Simulation summary

alpha-GaN, (F_i + In_Ga) complex, charge 0, spin 1/2, about C1 symmetry, nucleus: Ga with 4 N at 1.91 to 1.94 Å, 1.91 Å from the atom with the most spin by PBEsol on HSE06 geometries (remark: this charge is never the stable one; the isotropic part lacks core polarization) => isotropic hyperfine parameter a(⁶⁹Ga) -85.3 MHz, Ga-69 dipolar hyperfine constant A_dip (A∥ = A_iso + 2A_dip) 4.49 MHz